rhombohedral lanthanum aluminate, Ca-Sr pair (Ca_La–Sr_La) | HSE06 (remark: the host may rearrange around Ca_La–Sr_La(+1); a lower state of Ca_La–Sr_La(+1) may be missing; shallow levels aren't counted) | highest stable charge state 1 e
monoclinic gallium oxide, Zr-vacancy pair (Zr_Ga–V_O) | HSE06 (remark: Zr_Ga–v_O(+3) is lower with its parts further apart; shallow levels aren't counted) | highest stable charge state 3 e
theta-alumina, Hf-vacancy pair (Hf_Al–V_O) | HSE06 (remark: Hf_Al–v_O(+3) is lower with its parts further apart; shallow levels aren't counted) | highest stable charge state 3 e